Relaxed structures from a DFT study of CH3CH2I adsorbed on Ir(111) precovered with 4.8 I per nm²

They can include metastable forms and reference structures, such as a clean host or a free molecule. Learned potentials proposed many of the starting structures, and made any amorphous part.

A slab (C2H5I6Ir96), relaxed in rev-vdW-DF2 with the first 64 atoms held:
109
Lattice="10.9144 0 0 -5.4572 9.4522 0 0 0 30" pbc="T T F"
Ir 1.364 0.788 6
Ir 4.093 0.788 6
Ir 6.822 0.788 6
Ir 9.55 0.788 6
Ir 0 3.151 6
Ir 2.729 3.151 6
Ir 5.457 3.151 6
Ir 8.186 3.151 6
Ir -1.364 5.514 6
Ir 1.364 5.514 6
Ir 4.093 5.514 6
Ir 6.822 5.514 6
Ir -2.729 7.877 6
Ir 0 7.877 6
Ir 2.729 7.877 6
Ir 5.457 7.877 6
Ir 0 0 8.228
Ir 2.729 0 8.228
Ir 5.457 0 8.228
Ir 8.186 0 8.228
Ir -1.364 2.363 8.228
Ir 1.364 2.363 8.228
Ir 4.093 2.363 8.228
Ir 6.822 2.363 8.228
Ir -2.729 4.726 8.228
Ir 0 4.726 8.228
Ir 2.729 4.726 8.228
Ir 5.457 4.726 8.228
Ir -4.093 7.089 8.228
Ir -1.364 7.089 8.228
Ir 1.364 7.089 8.228
Ir 4.093 7.089 8.228
Ir 0 1.575 10.456
Ir 2.729 1.575 10.456
Ir 5.457 1.575 10.456
Ir 8.186 1.575 10.456
Ir -1.364 3.938 10.456
Ir 1.364 3.938 10.456
Ir 4.093 3.938 10.456
Ir 6.822 3.938 10.456
Ir -2.729 6.301 10.456
Ir 0 6.301 10.456
Ir 2.729 6.301 10.456
Ir 5.457 6.301 10.456
Ir -4.093 8.665 10.456
Ir -1.364 8.665 10.456
Ir 1.364 8.665 10.456
Ir 4.093 8.665 10.456
Ir 1.364 0.788 12.684
Ir 4.093 0.788 12.684
Ir 6.822 0.788 12.684
Ir 9.55 0.788 12.684
Ir 0 3.151 12.684
Ir 2.729 3.151 12.684
Ir 5.457 3.151 12.684
Ir 8.186 3.151 12.684
Ir -1.364 5.514 12.684
Ir 1.364 5.514 12.684
Ir 4.093 5.514 12.684
Ir 6.822 5.514 12.684
Ir -2.729 7.877 12.684
Ir 0 7.877 12.684
Ir 2.729 7.877 12.684
Ir 5.457 7.877 12.684
Ir -0.003 0.015 14.911
Ir 6.809 2.347 14.925
Ir 1.384 2.357 14.904
Ir 4.101 2.375 14.91
Ir 9.542 2.355 14.91
Ir -2.711 4.71 14.905
Ir 0.009 4.727 14.901
Ir 2.735 4.727 14.933
Ir 5.453 4.738 14.925
Ir -1.352 7.096 14.912
Ir 1.368 7.088 14.884
Ir 4.091 7.084 14.898
Ir 6.821 7.085 14.884
Ir -2.731 9.44 14.902
Ir 0.014 9.45 14.898
Ir 2.735 9.45 14.944
Ir 0.01 1.56 17.08
Ir 2.722 1.575 17.068
Ir 5.477 1.589 17.087
Ir 1.4 3.941 17.065
Ir 6.838 3.948 17.071
Ir -1.394 3.958 17.091
Ir -2.713 6.274 17.066
Ir -0.021 6.299 17.098
Ir 2.736 6.296 17.084
Ir 5.488 6.269 17.081
Ir -1.376 8.616 17.082
Ir -4.064 8.659 17.077
Ir 1.377 8.662 17.09
Ir 4.088 8.685 17.088
Ir 8.171 1.592 17.189
Ir 4.119 3.954 17.188
I 4 0.664 19.31
I 0.283 3.085 19.346
I 5.542 7.904 19.337
I 1.325 7.077 19.371
I 7.969 1.407 19.882
I 4.108 4.209 19.876
H 6.951 3.868 20.005
H -2.242 3.917 20.535
C 7.698 3.44 20.686
C 7.246 3.381 22.124
H 6.276 2.872 22.223
H 7.117 4.413 22.49
H 7.981 2.884 22.773

A slab (C2H5I6Ir96), relaxed in rev-vdW-DF2 with the first 64 atoms held:
109
Lattice="10.9144 0 0 -5.4572 9.4522 0 0 0 30" pbc="T T F"
Ir 1.364 0.788 6
Ir 4.093 0.788 6
Ir 6.822 0.788 6
Ir 9.55 0.788 6
Ir 0 3.151 6
Ir 2.729 3.151 6
Ir 5.457 3.151 6
Ir 8.186 3.151 6
Ir -1.364 5.514 6
Ir 1.364 5.514 6
Ir 4.093 5.514 6
Ir 6.822 5.514 6
Ir -2.729 7.877 6
Ir 0 7.877 6
Ir 2.729 7.877 6
Ir 5.457 7.877 6
Ir 0 0 8.228
Ir 2.729 0 8.228
Ir 5.457 0 8.228
Ir 8.186 0 8.228
Ir -1.364 2.363 8.228
Ir 1.364 2.363 8.228
Ir 4.093 2.363 8.228
Ir 6.822 2.363 8.228
Ir -2.729 4.726 8.228
Ir 0 4.726 8.228
Ir 2.729 4.726 8.228
Ir 5.457 4.726 8.228
Ir -4.093 7.089 8.228
Ir -1.364 7.089 8.228
Ir 1.364 7.089 8.228
Ir 4.093 7.089 8.228
Ir 0 1.575 10.456
Ir 2.729 1.575 10.456
Ir 5.457 1.575 10.456
Ir 8.186 1.575 10.456
Ir -1.364 3.938 10.456
Ir 1.364 3.938 10.456
Ir 4.093 3.938 10.456
Ir 6.822 3.938 10.456
Ir -2.729 6.301 10.456
Ir 0 6.301 10.456
Ir 2.729 6.301 10.456
Ir 5.457 6.301 10.456
Ir -4.093 8.665 10.456
Ir -1.364 8.665 10.456
Ir 1.364 8.665 10.456
Ir 4.093 8.665 10.456
Ir 1.364 0.788 12.684
Ir 4.093 0.788 12.684
Ir 6.822 0.788 12.684
Ir 9.55 0.788 12.684
Ir 0 3.151 12.684
Ir 2.729 3.151 12.684
Ir 5.457 3.151 12.684
Ir 8.186 3.151 12.684
Ir -1.364 5.514 12.684
Ir 1.364 5.514 12.684
Ir 4.093 5.514 12.684
Ir 6.822 5.514 12.684
Ir -2.729 7.877 12.684
Ir 0 7.877 12.684
Ir 2.729 7.877 12.684
Ir 5.457 7.877 12.684
Ir 0.02 0.018 14.924
Ir 5.461 0.009 14.902
Ir 1.378 2.354 14.909
Ir 4.096 2.369 14.946
Ir 6.821 2.363 14.881
Ir 9.549 2.355 14.893
Ir -2.72 4.721 14.923
Ir 0.006 4.735 14.901
Ir 2.724 4.712 14.912
Ir 5.463 4.722 14.91
Ir -1.362 7.088 14.89
Ir 1.385 7.082 14.907
Ir 4.105 7.081 14.893
Ir 6.821 7.086 14.878
Ir -2.711 9.447 14.937
Ir 2.722 9.451 14.915
Ir 0 1.532 17.109
Ir 8.202 1.541 17.09
Ir 5.463 1.575 17.108
Ir 1.377 3.937 17.07
Ir 4.086 3.937 17.118
Ir 6.834 3.934 17.082
Ir -1.38 3.954 17.067
Ir -2.709 6.289 17.083
Ir 0.013 6.274 17.07
Ir 2.753 6.304 17.103
Ir 5.478 6.318 17.07
Ir -4.096 8.666 17.106
Ir -1.357 8.666 17.072
Ir 1.423 8.659 17.089
Ir 4.104 8.667 17.064
Ir 2.739 1.55 17.177
I -0.167 3.24 19.346
I 0.079 7.78 19.338
I 6.864 2.399 19.378
I -3.963 7.015 19.378
I 3.405 5.237 19.507
I 3.143 1.42 19.927
H 0.799 0.271 20.601
C 1.505 0.775 21.272
H 1.077 1.713 21.642
H -2.92 8.446 21.973
C -3.398 9.351 22.372
H 2.792 0.435 22.991
H -4.225 9.034 23.03

A slab (C2H5I6Ir96), relaxed in rev-vdW-DF2 with the first 64 atoms held:
109
Lattice="10.9144 0 0 -5.4572 9.4522 0 0 0 30" pbc="T T F"
Ir 1.364 0.788 6
Ir 4.093 0.788 6
Ir 6.822 0.788 6
Ir 9.55 0.788 6
Ir 0 3.151 6
Ir 2.729 3.151 6
Ir 5.457 3.151 6
Ir 8.186 3.151 6
Ir -1.364 5.514 6
Ir 1.364 5.514 6
Ir 4.093 5.514 6
Ir 6.822 5.514 6
Ir -2.729 7.877 6
Ir 0 7.877 6
Ir 2.729 7.877 6
Ir 5.457 7.877 6
Ir 0 0 8.228
Ir 2.729 0 8.228
Ir 5.457 0 8.228
Ir 8.186 0 8.228
Ir -1.364 2.363 8.228
Ir 1.364 2.363 8.228
Ir 4.093 2.363 8.228
Ir 6.822 2.363 8.228
Ir -2.729 4.726 8.228
Ir 0 4.726 8.228
Ir 2.729 4.726 8.228
Ir 5.457 4.726 8.228
Ir -4.093 7.089 8.228
Ir -1.364 7.089 8.228
Ir 1.364 7.089 8.228
Ir 4.093 7.089 8.228
Ir 0 1.575 10.456
Ir 2.729 1.575 10.456
Ir 5.457 1.575 10.456
Ir 8.186 1.575 10.456
Ir -1.364 3.938 10.456
Ir 1.364 3.938 10.456
Ir 4.093 3.938 10.456
Ir 6.822 3.938 10.456
Ir -2.729 6.301 10.456
Ir 0 6.301 10.456
Ir 2.729 6.301 10.456
Ir 5.457 6.301 10.456
Ir -4.093 8.665 10.456
Ir -1.364 8.665 10.456
Ir 1.364 8.665 10.456
Ir 4.093 8.665 10.456
Ir 1.364 0.788 12.684
Ir 4.093 0.788 12.684
Ir 6.822 0.788 12.684
Ir 9.55 0.788 12.684
Ir 0 3.151 12.684
Ir 2.729 3.151 12.684
Ir 5.457 3.151 12.684
Ir 8.186 3.151 12.684
Ir -1.364 5.514 12.684
Ir 1.364 5.514 12.684
Ir 4.093 5.514 12.684
Ir 6.822 5.514 12.684
Ir -2.729 7.877 12.684
Ir 0 7.877 12.684
Ir 2.729 7.877 12.684
Ir 5.457 7.877 12.684
Ir 8.184 0.018 14.913
Ir -1.351 2.356 14.908
Ir 1.371 2.36 14.881
Ir 4.089 2.355 14.941
Ir 6.817 2.366 14.926
Ir -2.726 4.72 14.908
Ir -0.007 4.727 14.916
Ir 2.739 4.735 14.917
Ir 5.465 4.72 14.881
Ir -4.087 7.093 14.925
Ir -1.364 7.083 14.878
Ir 1.363 7.084 14.899
Ir 4.098 7.086 14.896
Ir -2.712 9.449 14.895
Ir 0.012 9.446 14.935
Ir 5.45 9.44 14.904
Ir 0.011 1.578 17.061
Ir 2.754 1.591 17.098
Ir 8.204 1.58 17.12
Ir -1.324 3.922 17.104
Ir 1.385 3.938 17.066
Ir 4.08 3.933 17.108
Ir 6.807 3.944 17.074
Ir -2.721 6.295 17.085
Ir 0.013 6.268 17.096
Ir 2.72 6.26 17.084
Ir 5.464 6.31 17.077
Ir -4.085 8.63 17.076
Ir -1.348 8.65 17.077
Ir 1.356 8.682 17.092
Ir 4.117 8.668 17.079
Ir 5.45 1.569 17.184
I 1.369 0.675 19.342
I 2.765 7.848 19.343
I 5.53 4.968 19.395
I -1.401 6.961 19.381
I 8.957 2.831 19.501
I 5.564 1.172 19.926
H 3.605 2.909 20.571
C 4.085 2.176 21.231
H 3.382 1.373 21.479
H 5.512 3.527 22.163
C 4.768 2.769 22.441
H 5.269 1.999 23.045
H 4.01 3.255 23.079

A slab (C2H5I6Ir96), relaxed in rev-vdW-DF2 with the first 64 atoms held:
109
Lattice="10.9144 0 0 -5.4572 9.4522 0 0 0 30" pbc="T T F"
Ir 1.364 0.788 6
Ir 4.093 0.788 6
Ir 6.822 0.788 6
Ir 9.55 0.788 6
Ir 0 3.151 6
Ir 2.729 3.151 6
Ir 5.457 3.151 6
Ir 8.186 3.151 6
Ir -1.364 5.514 6
Ir 1.364 5.514 6
Ir 4.093 5.514 6
Ir 6.822 5.514 6
Ir -2.729 7.877 6
Ir 0 7.877 6
Ir 2.729 7.877 6
Ir 5.457 7.877 6
Ir 0 0 8.228
Ir 2.729 0 8.228
Ir 5.457 0 8.228
Ir 8.186 0 8.228
Ir -1.364 2.363 8.228
Ir 1.364 2.363 8.228
Ir 4.093 2.363 8.228
Ir 6.822 2.363 8.228
Ir -2.729 4.726 8.228
Ir 0 4.726 8.228
Ir 2.729 4.726 8.228
Ir 5.457 4.726 8.228
Ir -4.093 7.089 8.228
Ir -1.364 7.089 8.228
Ir 1.364 7.089 8.228
Ir 4.093 7.089 8.228
Ir 0 1.575 10.456
Ir 2.729 1.575 10.456
Ir 5.457 1.575 10.456
Ir 8.186 1.575 10.456
Ir -1.364 3.938 10.456
Ir 1.364 3.938 10.456
Ir 4.093 3.938 10.456
Ir 6.822 3.938 10.456
Ir -2.729 6.301 10.456
Ir 0 6.301 10.456
Ir 2.729 6.301 10.456
Ir 5.457 6.301 10.456
Ir -4.093 8.665 10.456
Ir -1.364 8.665 10.456
Ir 1.364 8.665 10.456
Ir 4.093 8.665 10.456
Ir 1.364 0.788 12.684
Ir 4.093 0.788 12.684
Ir 6.822 0.788 12.684
Ir 9.55 0.788 12.684
Ir 0 3.151 12.684
Ir 2.729 3.151 12.684
Ir 5.457 3.151 12.684
Ir 8.186 3.151 12.684
Ir -1.364 5.514 12.684
Ir 1.364 5.514 12.684
Ir 4.093 5.514 12.684
Ir 6.822 5.514 12.684
Ir -2.729 7.877 12.684
Ir 0 7.877 12.684
Ir 2.729 7.877 12.684
Ir 5.457 7.877 12.684
Ir 5.465 0.003 14.9
Ir 1.362 2.368 14.888
Ir 4.101 2.37 14.9
Ir 6.826 2.367 14.882
Ir 9.547 2.365 14.913
Ir -2.715 4.717 14.934
Ir 0.007 4.727 14.934
Ir 2.738 4.727 14.881
Ir 5.469 4.726 14.917
Ir -1.368 7.074 14.902
Ir 1.381 7.084 14.901
Ir 4.102 7.093 14.943
Ir 6.821 7.081 14.884
Ir -2.717 9.439 14.905
Ir 2.729 9.449 14.933
Ir 5.453 9.448 14.902
Ir 0.029 1.571 17.06
Ir 2.716 1.554 17.059
Ir 5.43 1.565 17.086
Ir 8.204 1.573 17.084
Ir 1.378 3.908 17.093
Ir 4.1 3.92 17.083
Ir 6.834 3.918 17.078
Ir -2.715 6.303 17.088
Ir 0.002 6.278 17.074
Ir 2.745 6.3 17.094
Ir 5.475 6.312 17.096
Ir -4.079 8.688 17.069
Ir -1.398 8.691 17.083
Ir 1.393 8.663 17.084
Ir -1.329 3.921 17.188
Ir 4.117 8.685 17.188
I 6.655 2.357 19.337
I -0.025 7.885 19.328
I 2.836 4.694 19.364
I 6.885 6.519 19.435
I -1.068 3.97 19.869
I 3.905 8.779 19.871
H 0.16 1.366 19.963
H -4.426 9.287 20.356
C 0.177 0.475 20.604
C 0.025 0.783 22.072
H 10.05 1.398 22.269
H 0.907 1.36 22.398
H 5.432 9.325 22.687
